Calculated properties

r2SCAN+rVV10 run on Si0.5Ge0.5(100)-(2×1), with one H on each dimer atom, surface Si atom (bonded to H, Si and Ge, and to O of the adsorbate; level with the adsorbate-free surface's top heavy atom) beside reacted AlMe2(OiPr) (inserted into a surface Ge-Si bond), coverage 0.82 per nm² (remark: one random arrangement of the alloy; other products may be lower) finished: internuclear distance of the silicon-hydrogen bond = 1.49 Å, r(Si-Si) = 2.35 Å, internuclear distance of the silicon-germanium bond = 2.38 Å, distance from surface Si to the bonded O atom of the adsorbate = 1.72 Å